DFT results

[MACE-MPA-0 (machine-learned potential)] Mg2YPO6 in Cc, monoclinic: GH = 38.05 GPa, polycrystalline Young's modulus (Hill) = 101.7 GPa, ν (Hill average) = 0.336, aggregate compressional wave velocity VP = 6.433 km/s, polycrystalline transverse sound velocity = 3.194 km/s, ΘD (elastic) = 469.1 K
[SevenNet-0 (machine-learned potential)] Ba2ZrRuO6 in Fm-3m, cubic: GH = 69.62 GPa, polycrystalline Young's modulus (Hill) = 182.0 GPa, ν (Hill average) = 0.307, aggregate compressional wave velocity VP = 6.190 km/s, polycrystalline transverse sound velocity = 3.266 km/s, ΘD (elastic) = 447.6 K
[PET-MAD-S 1.6 (machine-learned potential)] Tl2ClBr in P4/mmm: GH = 8.66 GPa, polycrystalline Young's modulus (Hill) = 23.02 GPa, elastic constant C11 = 41.33 GPa, elastic constant C12 = 13.12 GPa, elastic constant C13 = 13.21 GPa, elastic constant C33 = 41.18 GPa
[MACE-MPA-0 (machine-learned potential)] Sc5In2N7 in C2/m, monoclinic: GH = 125.9 GPa, polycrystalline Young's modulus (Hill) = 306.1 GPa, ν (Hill average) = 0.216, aggregate compressional wave velocity VP = 7.911 km/s, polycrystalline transverse sound velocity = 4.763 km/s, ΘD (elastic) = 688.6 K
[MACE-MPA-0 (machine-learned potential)] SnSrTi2O6 in Amm2, orthorhombic: GH = 42.90 GPa, polycrystalline Young's modulus (Hill) = 106.8 GPa, ν (Hill average) = 0.245, aggregate compressional wave velocity VP = 5.214 km/s, polycrystalline transverse sound velocity = 3.029 km/s, ΘD (elastic) = 413.8 K
[MACE-MPA-0 (machine-learned potential)] MgZn4CdSe6 in C2, monoclinic: GH = 21.04 GPa, polycrystalline Young's modulus (Hill) = 55.42 GPa
[PET-OMAD-S (machine-learned potential)] ZrSn3S8 in R-3m, rhombohedral: GH = 27.62 GPa, polycrystalline Young's modulus (Hill) = 67.54 GPa, elastic constant C11 = 84.59 GPa, elastic constant C12 = 23.53 GPa, elastic constant C13 = 17.01 GPa, elastic constant C33 = 81.66 GPa
[PET-OMat-S (machine-learned potential)] Au4CoAgSn6 in P3m1: GH = 19.94 GPa, polycrystalline Young's modulus (Hill) = 54.56 GPa, elastic constant C11 = 86.44 GPa, elastic constant C12 = 60.73 GPa, elastic constant C13 = 52.03 GPa, elastic constant C33 = 122.7 GPa